First-principles data

compound, symmetry, case, theory, remark, result
AgCu2Al4, R-3m, at 2 GPa, PBEsol, -, mean atomic volume 14.5 Å³ per atom
cadmium dolomite (MgCdC2O6), -, -, HSE06, -, "calculated direct gap E_g,dir 6.531 eV"
monoclinic Mg5CaSe6, "C2/m, No. 12", +1.6% biaxial (100) strain at constant perpendicular cell length, PBEsol, -, electron effective mass 0.34 mₑ
orthorhombic Ta3C4, "Immm, No. 71", -, PBEsol, doubtful: the cell's symmetry or starting geometry may have kept it from a lower structure, mean atomic volume 10.2 Å³ per atom
orthorhombic In4B3P7, "Imm2, No. 44", 6 GPa, r²SCAN, -, lattice parameter along the a axis 3.577 angstrom; b lattice parameter 25.21 angstrom; unit-cell edge length c 5.480 angstrom; crystallographic density D_x 4.761 g/cc; average nearest-neighbor distance 2.133 angstrom; minimum first-shell distance around P 1.959 angstrom
trigonal V2Se3, "P-31c, No. 163", -, MS1, -, density of states within about 0.4 eV of the Fermi energy 0.340 states/eV per atom; spin polarization near the Fermi level 96.66 %; maximum atom-resolved spin moment 2.055 μ_B
monoclinic HgAu2SiSTe3, "Cm, No. 8", -, HSE06, -, heat of formation -0.16 eV per atom
orthorhombic AlIn3YN5, "Imm2, No. 44", -, HSE06, -, heat of formation -0.47 eV per atom
tetragonal Ag2Pd5Sb, "I4/mmm, No. 139", -, PBEsol, -, minimum optical phonon frequency ω_min at the Γ point (imaginary modes negative) 97.67 cm⁻¹
tetragonal AgNi2Fe, "P4/mmm, No. 123", -, SevenNet-0 (machine-learned potential), doubtful: it relaxed to a cell whose proportions differ from the given one's by over 8%, heat of formation 0.09 eV per atom
trigonal ZnAuLaSb2, "P3m1, No. 156", -, LDA, doubtful: it includes the strain energy of another functional's geometry, heat of formation -0.55 eV per atom
hexagonal AlP5N5As, "P-6m2, No. 187", -, r2SCAN+D3(BJ), -, crystallographic density D_x 3.333 g/cc; average nearest-neighbor distance 1.992 angstrom; lattice parameter along the a axis 3.379 angstrom; unit-cell edge length c 16.47 angstrom; P-site bond length averaged over the 3 nearest neighbours 2.001 angstrom
tetragonal VZnAgO4, "I-4, No. 82", -, CHGNet 0.3.0 (machine-learned potential), -, G_VRH 4.55 GPa; aggregate Young's modulus Y (VRH) 13.23 GPa; single-crystal elastic constant C11 56.14 GPa; single-crystal elastic constant C12 38.38 GPa; single-crystal elastic constant C13 43.37 GPa; single-crystal elastic constant C33 53.64 GPa
rhombohedral Al4RhNi2, "R-3m, No. 166", -, PBEsol, -, density of states within about 0.2 eV of the Fermi energy 0.249 states/eV per atom; G_VRH 98.65 GPa; aggregate Young's modulus Y (VRH) 243.8 GPa; single-crystal elastic constant C11 288.9 GPa; single-crystal elastic constant C12 98.88 GPa; single-crystal elastic constant C13 79.61 GPa
hexagonal Ga2Ni4GdLa, "P-6m2, No. 187", 12 GPa, PBEsol, -, lattice parameter along the a axis 4.041 angstrom; unit-cell edge length c 8.584 angstrom; crystallographic density D_x 9.170 g/cc; average nearest-neighbor distance 2.474 angstrom; minimum first-shell distance around Gd 2.647 angstrom; largest Gd–ligand distance in the first coordination shell 3.097 angstrom
orthorhombic V3Ni2Pt3Co, "Imm2, No. 44", -, r²SCAN, -, heat of formation 0.07 eV per atom
monoclinic NiW3Ti2, "C2, No. 5", 4 GPa, r²SCAN, -, largest Ti–ligand distance in the first coordination shell 3.014 angstrom; dilatation ΔV/V -1.805 %
orthorhombic TlK2PO4, "Imm2, No. 44", (001) in-plane biaxial strain of -0.75%, r2SCAN+D3(BJ), doubtful, directional harmonic mean hole mass ⟨1/m_h*⟩⁻¹ 1.374 mₑ
trigonal Pb4Ni3Pt2, "P3m1, No. 156", 9 GPa, HSEsol, -, mean atomic volume 17.1 Å³ per atom
I-Cu2WS4, I-42m, -, r2SCAN+rVV10, -, heat of formation -0.58 eV per atom
orthorhombic Cu4RbFr3, "Pmmm, No. 47", (001) in-plane biaxial strain of +0.5%, HSE06, -, calculated electronic band gap 0.00 eV
tetragonal CuRuW, "I4mm, No. 107", cell parameters taken from NbRuCu, HSE06, -, total magnetic moment per atom 0.33 Bohr magnetons per atom
hexagonal ZnTi2N, "P63/mmc, No. 194", (0001) in-plane biaxial strain of -1%, r²SCAN, -, lattice parameter along the a axis 2.978 angstrom; unit-cell edge length c 13.42 angstrom; crystallographic density D_x 5.641 g/cc; average nearest-neighbor distance 2.249 angstrom; minimum first-shell distance around N 2.065 angstrom; largest N–ligand distance in the first coordination shell 2.065 angstrom
Ge2Si5C, P3m1, at 6 GPa, PBEsol, -, density of states within about 0.2 eV of the Fermi energy 0.141 states/eV per atom